Computed values

vdW-DF-C09 gives La₂Cu₂AlInGa₄ (Pmm2) (-1.5% biaxial strain in the (100) plane) a DOS within ~0.2 eV of E<sub>F</sub> of 0.284 states/eV per atom.
HSE gives LaTaO<sub>4</sub> (Pbca, orthorhombic) (+2.4% (001) biaxial strain) a theoretical direct band gap of 4.397 eV, a reciprocal of the direction-averaged inverse hole effective mass of 0.945 m_0, an E<sub>strain</sub> of 14.10 meV/atom and a half-trace of the in-plane stress tensor (compression negative) of 6.308 GPa.